Calculated properties

When the gadolinium tungsten oxide Gd2W4O15 (P21/c) is calculated with r2SCAN meta-GGA (remark: without LO-TO splitting), the highest phonon wavenumber at q = 0 (without LO–TO splitting) is 1008 cm^-1.
We ran r2SCAN meta-GGA on Sc2ZrN3 (Immm) and found that its ħω_ph at 50% of cumulative ρ(77 K) is 24 meV.
We ran r2SCAN meta-GGA on ε-Fe5Al8 (at 300 kelvin) and found that its median mean free path of heat-carrying phonons is 3.9 nm, its median group speed of heat-conducting phonon modes is 2.9 km/s and its median phonon scattering time for heat-carrying modes is 1.4 ps.
We ran r²SCAN and HSE06 on bandylite (Cu[B(OH)4]Cl) and found that its high-frequency dielectric constant is 2.74, its ionic dielectric constant is 3.62, its RI is 1.66, its birefringence δ is 0.072, its sub-bandgap reflectance is 0.061 and its αe is 9.36 Å³ per formula unit. Experiment gives it a refractive index of 1.692 (bandylite, at 589 nm, single listed value).
When Cr4 Se8 Si1 (F-43m) is calculated with r²SCAN and PBEsol+U, the 11 component of the elastic stiffness tensor in Voigt notation is 89.9 GPa, the 12 component of the elastic stiffness tensor in Voigt notation is 39.1 GPa and the 44 component of the elastic stiffness tensor in Voigt notation is 33.3 GPa.
We ran r²SCAN+U on the barium lanthanum chromium oxide BaLa2Cr2O7 (I4/mmm) (at 300 kelvin) and found that its phononic part of the thermal conductivity for heat flow along the crystallographic a axis is 7.6 W/mK, its b-axis lattice thermal conductivity is 7.6 W/mK and its lattice thermal conductivity κl in the c direction is 6.3 W/mK.
We ran r²SCAN+U on ferric arsenate (Imma) and found that its √⟨u_a²⟩ of O at 298 K is 0.098 Å, its root-mean-square displacement of oxygen atoms along b at 298 K is 0.083 Å and its rms vibrational amplitude of oxygen in the c direction at 298 K is 0.087 Å.
When Ag1 F1 O1 (P-1) is calculated with r2SCAN meta-GGA, the convex hull distance ΔE_hull is 48 meV/atom, the cohesive energy of the solid is 2.93 eV per atom and the ρ is 5.28 g/cm³.
We ran r2SCAN meta-GGA on HfRh3Zn2 intermetallic (P-3m1) and found that its phonon cutoff energy is 28 meV.
When the strontium zinc silicide SrZnSi (P63/mmc) is calculated with r2SCAN meta-GGA, the temperature coefficient of resistivity at 300 K is 0.37 % per K, the specific electrical resistance at 77 K is 10 uOhm cm, the electrical resistivity ρ at 300 K of a 8 nm wire oriented along the most favourable of the three axes is 110 uOhm cm, the current-weighted carrier mean free path ℓ (300 K) is 11 nm, the Drude relaxation time at 300 K is 22 fs and the electronic thermal conductivity LσT at 300 K (Wiedemann–Franz) is 9.9 W/mK.
We ran HSE06 hybrid DFT on mobile holes (h⁺) in dysprosium rhodium carbide DyRh3C (Pm-3m) and found that its absolute Seebeck coefficient S(T = 600 K) at doping level N = 1e+18 cm⁻³ is -11 μV K⁻¹, its absolute Seebeck coefficient S(T = 600 K) at doping level N = 1e+19 cm⁻³ is -11 μV K⁻¹, its absolute Seebeck coefficient S(T = 600 K) at doping level N = 1e+20 cm⁻³ is -10 μV K⁻¹ and its absolute Seebeck coefficient S(T = 600 K) at doping level N = 1e+21 cm⁻³ is 32 μV K⁻¹.
We ran HSE06 + spin-orbit coupling on mobile holes (h⁺) in orthorhombic barium orthosilicate and found that its absolute Seebeck coefficient S(T = 300 K) at doping level N = 1e+18 cm⁻³ is 757 μV K⁻¹, its absolute Seebeck coefficient S(T = 300 K) at doping level N = 1e+19 cm⁻³ is 559 μV K⁻¹, its absolute Seebeck coefficient S(T = 300 K) at doping level N = 1e+20 cm⁻³ is 360 μV K⁻¹ and its absolute Seebeck coefficient S(T = 300 K) at doping level N = 1e+21 cm⁻³ is 161 μV K⁻¹.
When Er3NiAl3Ge2 (P-62m) is calculated with r2SCAN meta-GGA, the upper limit of the phonon spectrum is 349 cm^-1, the phonon band center is 174 cm^-1, the equivalent Debye temperature for the first phonon frequency moment is 334 K, the largest phonon band gap is 54 cm^-1, the ZPVE is 32.4 meV/atom and the specific heat at constant volume at 298 K is 0.267 kJ/(kg K).
When conduction electrons in barium bismuth oxide BaBi2O6 (Fddd) is calculated with HSE06 + spin-orbit coupling, the absolute Seebeck coefficient S(T = 300 K) at doping level N = 1e+18 cm⁻³ is -392 μV K⁻¹, the absolute Seebeck coefficient S(T = 300 K) at doping level N = 1e+19 cm⁻³ is -202 μV K⁻¹ and the absolute Seebeck coefficient S(T = 300 K) at doping level N = 1e+20 cm⁻³ is -64 μV K⁻¹.
We ran r²SCAN+rVV10 on Cu2Ga2Te3Se (C2) and found that its formation enthalpy is -0.37 eV per atom.
We ran r²SCAN+rVV10 on La1 S1 Sb1 Zn1 (R-3m) (at 300 kelvin) and found that its v_median of heat carriers along the axis of largest κ is 1.4 km/s and its median heat-carrier lifetime in the most thermally conductive direction is 13 ps.